rev-vdW-DF2//r2SCAN+rVV10 run on initially bare cubic TaN(100), after replacing 5.2 N per nm² by 3 F each, removal of one surface atom as NF3(g), 0.77 nm² surface cell (remark: not checked against measurements; a rebuilt layer, which a real surface needn't reach; an upper bound; its electronic state is in doubt; r2SCAN+rVV10's magnetism here may be an artefact; the slab may be too thin; the starting surface has a lower form) finished: ΔE_removal at the most favorable site found, with any ligands drawn from the surface = 16.04 eV
ωB97M-V/SMD//B3LYP-D4 with no outer waters run on the aqueous conversion of [Co(C6H18N4)(H2O)2]²⁺ (octahedral, quartet, ligand bound by 4 amine N) to [Co(C6H18N4)(H2O)]²⁺ (square pyramidal, doublet, ligand bound by 4 amine N), balanced by liquid water; ligand, in any protonation state: triethylenetetramine (remark: not checked against measurements) finished: standard Gibbs energy change at 25 °C = 20.0 kJ/mol
r²SCAN run on polar orthorhombic (Pca21) HfO2 with Ga on 9.38% of the cation sites and V on 9.38% of the cation sites, stress-free, one Hf26Ga3V3O64 SQS, monodomain, 1 = long axis, 3 = polarization direction with fluorite as the nonpolar reference (remark: not checked against measurements) finished: elastic modulus C44 = 77 GPa, elastic modulus C55 = 18 GPa, elastic modulus C66 = 77 GPa
HSE06 run on monoclinic gallium(III) oxide, complex formed by In at the Ga position and Be at the Ga position, charge +1, spin 1, on the Ga site with 4 O at a mean 1.84 Å and the Ga site with 6 O at a mean 2.00 Å, about C1 symmetry, nucleus: Be with 4 O at 1.60 to 1.76 Å, part of the defect, 1.76 Å from the atom with the most spin finished: A_iso(⁹Be) = 3.08 MHz, axial hyperfine constant (A∥ − a_iso)/2 of the ⁹Be nucleus = 0.63 MHz, beryllium-9 nuclear quadrupole coupling constant (NQCC) = -0.92 MHz, asymmetry parameter η = 0.87, spin density integrated over the atom's Voronoi cell = -0.014 electrons, atomic s spin population ρ_s (PAW sphere) = -0.005 electrons
RPBE//rev-vdW-DF2 run on AlF2/Ni2Al3(10-11) (Al-terminated) (remark: the same calculation in rev-vdW-DF2 missed its lab check) finished: formation energy E_f with respect to solid aluminum and gaseous HF and H2 = -3.40 eV
HSE06 run on rhombohedral bismuth telluride (R-3m, #166), B at the Te position, at the 6c position surrounded by 3 Bi and 2 Te atoms at 3.36 Å on average, taking μ from the elemental phases (remark: an unsure finite-size correction; not checked against measurements) finished: formation energy at the VBM for charge state +5 = 1.76 eV
r²SCAN run on a-In-Zn-O (cation ratio In:Zn = 1:3), Zn atom (bonded to 4 O; 3.63 Å from the defect) at an O vacancy holding one H (charge -1; as H on metal; the missing O was bonded to 2 In and 2 Zn; nearest metals Zn at 2.1 Å, In at 2.2 Å, In at 2.3 Å, Zn at 2.8 Å and Zn at 3.0 Å) (remark: such values missed their lab check; a learned potential made the glass; it may ionize in a larger cell; metals trap two of the electrons, and in HSE06 such forms are almost never as stable as charge +1) finished: C_Q (e²qQ/h) of ⁶⁷Zn = 22.3 MHz, electric field gradient asymmetry parameter = 0.18
RPBE//rev-vdW-DF2 run on Langmuir–Hinshelwood step Hf(N(CH3)2)* + H* → Hf* + HN(CH3)2* on HfN(100) (Hf/N termination) (remark: the saddle is only one stage's, and another may be higher; DFT didn't follow the whole path) finished: E_TS − E_IS, with the reactants adsorbed separately as the initial state = 1.82 eV
r2SCAN ΔSCF on HSE06 geometries run on Si4O5N2-covered Si(001), Si atom (bonded to 1 F at 1.60 Å and 3 Si at 2.32 to 2.34 Å; bonded to the added F; 1.1 Å into the Si from the interface) at a Si dangling bond (backed by three Si, a model of the Pb1 centre) with added F (charge 0; 0.4 Å into the Si from the interface) in a stack (remark: atoms' shifts narrowly missed their lab check; one small model of the interface; the frozen core made Si's shifts 12% too large in test molecules) finished: silicon 2p core-electron binding energy relative to its average inside the Si with the defect absent = 0.98 eV
DD-PBE0 on HSE06 geometries run on gallium arsenide, complex formed by a Ga monovacancy and B at the Ga position, charge -1, spin 1, about Cs symmetry, nucleus: As with 3 Ga at 2.44 to 2.46 Å, 3.78 Å from the atom with the most spin, mean of 2 alike (remark: rough, as it's sensitive to the k-mesh) finished: C_Q(⁷⁵As) = 39.0 MHz
r2SCAN+rVV10 with HSE06 band edges run on wurtzite cadmium sulphide (P6_3mc, #186), interstitial Li (remark: a lower state may be missing) finished: upper limit of the stable charge-state range = 1 e, lowest stable defect charge state = 0.00 e
rev-vdW-DF2 run on reaction AlCl3* → AlCl2* + Cl* on Al-terminated D023-ZrAl3(110) (remark: this method puts whole depositions too far uphill) finished: surface reaction energy ΔE, each adsorbate in its own cell = -0.02 eV